DFT results

| Compound | Symmetry | Case | Method | Remark | Quadrupole coupling eQVzz/h of ¹¹⁵In [MHz] | Net spin on the atom (in its Voronoi cell) [electrons] |
|---|---|---|---|---|---|---|
| bixbyite In2O3 | Ia-3 | Zr on In's site next to interstitial O, charge 0, spin 1/2, on the In site with 6 O at a mean 2.19 Å, about C1 symmetry, nucleus: In with 6 O at 2.09 to 2.22 Å, 3.8 Å from the atom with the most spin | DD-PBE0 on HSE06 geometries | this charge is never the stable one | 147 | 0.001 |